Simulation summary

We ran PBE0 on carbon-site nitrogen (NC) (site 1 of 2) in hafnium monocarbide (HfC) (P6_3mc, No. 186) (25% N) and found that its calculated E_gap (HOMO-LUMO) is 0.000 eV.
When ordered CdSe0.5Te0.5 (R3m, No. 160) is calculated with GGA-PBEsol, the calculated E_gap (HOMO-LUMO) is 0.124 eV.
We ran PBE+D3(BJ) on indium gallium arsenide (In2Ga5As7) (P1, No. 1) and found that its calculated E_gap (HOMO-LUMO) is 0.000 eV.
When S substituting for N (site 1 of 3) in In3GaN3As (Cm) (under +1% of biaxial strain in the (11-20) plane (on the ordered crystal's own axes), 8.33% S) is calculated with r²SCAN, the calculated E_gap (HOMO-LUMO) is 0.000 eV.
We ran GGA-PBE on InGa4P3As2 (Cm, No. 8) and found that its calculated E_gap (HOMO-LUMO) is 0.086 eV.
We ran rev-vdW-DF2 on magnesium-site copper (CuMg) in β-magnesium silicide (1 in 32) and found that its calculated E_gap (HOMO-LUMO) is 0.000 eV.
We ran HSE on iridium cobalt silicide (IrCo3Si4) (R3, No. 146) (remark: doubtful: the step to a band edge, which was taken from another method's bands, may not hold here) and found that its calculated E_gap (HOMO-LUMO) is 0.000 eV.
When oxygen-site phosphorus (PO) (next to 1 Al and 2 Ga) in gallium aluminum oxide (GaAlO3) (Cm, No. 8) (8.33% P) is calculated with HSE06@PBE, the calculated E_gap (HOMO-LUMO) is 1.667 eV, the total spin magnetic moment of the cell is 1 Bohr magnetons and the maximum atom-resolved spin moment is 0.267 Bohr magnetons.
When a neutral H interstitial in 4H-SnSe2 (P63mc) (under -3% of biaxial strain in the (0001) plane, 24-atom cell) is calculated with PBE+D3(BJ), the calculated E_gap (HOMO-LUMO) is 0.000 eV.
When vanadium chromium aluminum oxide (VCr2AlO6) (R3, No. 146) is calculated with HSE (remark: not the ground state), the calculated E_gap (HOMO-LUMO) is 3.246 eV and the maximum atom-resolved spin moment is 2.501 Bohr magnetons.
We ran HSE06@PBE on oxygen-site nitrogen (NO) (site 5 of 5) in Y2GeSiO7 (Cm, No. 8) (1 in 21) and found that its calculated E_gap (HOMO-LUMO) is 3.001 eV, its total spin magnetic moment of the cell is 1 Bohr magnetons and its maximum atom-resolved spin moment is 0.279 Bohr magnetons.
When Sn substituting for Al (4-fold site) in CsAl3 (F222) (1 in 18) is calculated with SCAN, the calculated E_gap (HOMO-LUMO) is 0.000 eV.